Computed values

titanium disilicide (Cmcm, orthorhombic), cobalt hopping between interstitial positions, axes a < c < b / RPBE on r2SCAN geometries (remark: not checked against measurements) / E_m along [100]: 3.49 eV / upper bound on the migration barrier within the (010) plane: 3.64 eV / upper bound on the barrier to 3D long-range migration, E_m: 3.65 eV / solution energy at the highest saddle point, relative to bulk Co: 3.14 eV
vanadium aluminum carbide (P63/mmc, hexagonal), palladium hopping between interstitial positions / optB86b-vdW on r2SCAN geometries (remark: not checked against measurements) / migration barrier within the (001) plane: 0.41 eV / upper bound on the barrier to 3D long-range migration, E_m: 9.06 eV / solution energy at the highest saddle point, relative to bulk Pd: 2.36 eV
carbon (Fd-3m, cubic), diffusion of carbon-site indium via carbon vacancies, path: the lowest for long-range travel, charge -2 / r2SCAN (remark: depends on the cell's size) / diffusion barrier: 10.03 eV
ScAl (Pm-3m), Au migration by the vacancy mechanism, on Sc's site, paired with a vacancy of Sc / optB86b-vdW on r2SCAN geometries (remark: not checked against measurements; the whole cell distorts, so it may depend on the cell's size; an upper bound; activation energies built on it missed their lab check) / migration energy for three-dimensional diffusion: 1.18 eV / maximum saddle-point energy of the dopant-moving jumps, with the lowest dopant–vacancy pair as zero: 0.75 eV
pentatitanium trisilicide (P63/mcm, hexagonal), iridium diffusion via vacancies, on Ti's site, paired with a vacancy of Ti / r2SCAN (remark: not checked against measurements; activation energies built on it missed their lab check) / E_m along [001]: 3.01 eV / upper bound on the barrier to 3D long-range migration, E_m: 3.48 eV / maximum saddle-point energy of the dopant-moving jumps, with the lowest dopant–vacancy pair as zero: 2.67 eV
hafnon (hafnium silicate), gold hopping between interstitial positions, path: the lowest for long-range travel along one line, charge -1 / PBEsol (remark: not checked against measurements) / diffusion barrier: 0.37 eV
trinickel silicide (Pm-3m, cubic), hafnium diffusion via vacancies, starting from Hf on Ni's site and a vacancy of Ni, whose lowest pair has Hf moved to Si's site / RPBE on r2SCAN geometries (remark: not checked against measurements; an upper bound; activation energies built on it missed their lab check) / migration energy for three-dimensional diffusion: 0.99 eV / maximum saddle-point energy of the dopant-moving jumps, with the lowest dopant–vacancy pair as zero: 0.07 eV
diffusion of the interstitial F along the coherent interface of C54 TiSi2(001) with O-terminated α-quartz SiO2(0001), matched at 1:1 surface cells, rotated by 0.1°, SiO2 strained by -2.9% and -3.4%, with a the shortest axis and c the longest / PBEsol (remark: the same calculation in r2SCAN missed its lab check; an idealized interface) / E_m along [110]: 1.62 eV / migration energy in the plane, orthogonal to [110]: 1.62 eV
nickel monoaluminide (Pm-3m, cubic), chromium diffusion via vacancies, on Al's site, paired with a vacancy of Al / RPBE on r2SCAN geometries (remark: not checked against measurements; activation energies built on it missed their lab check) / migration energy for three-dimensional diffusion: 2.02 eV / maximum saddle-point energy of the dopant-moving jumps, with the lowest dopant–vacancy pair as zero: 2.02 eV
molybdenum monocarbide (P-6m2, hexagonal), bismuth diffusion via vacancies, on Mo's site, paired with a vacancy of Mo / RPBE on r2SCAN geometries (remark: not checked against measurements; activation energies built on it missed their lab check) / migration energy for three-dimensional diffusion: 3.51 eV / maximum saddle-point energy of the dopant-moving jumps, with the lowest dopant–vacancy pair as zero: 1.47 eV
diffusion of the interstitial N along the coincidence interface of tetragonal MoSi2(110) with two sheets of graphene, matched at 4:13 surface cells, rotated by 13.9°, graphene strained by 2.1% and 1.8% / RPBE+D4 (remark: the same calculation in r2SCAN missed its lab check; an idealized interface) / E_m along [-111]: 1.46 eV / migration energy in the plane, orthogonal to [-111]: 1.46 eV / excess migration barrier over bulk for the easiest direction: 0.25 eV / migration barrier in the easiest direction minus the bulk's, plus the segregation energy: -3.85 eV
tantalum nitride (P-6m2, hexagonal), gold diffusion via vacancies, on N's site, paired with a vacancy of N / optB86b-vdW on r2SCAN geometries (remark: not checked against measurements; activation energies built on it missed their lab check) / migration barrier within the (001) plane: 4.07 eV / upper bound on the barrier to 3D long-range migration, E_m: 4.49 eV / maximum saddle-point energy of the dopant-moving jumps, with the lowest dopant–vacancy pair as zero: 1.61 eV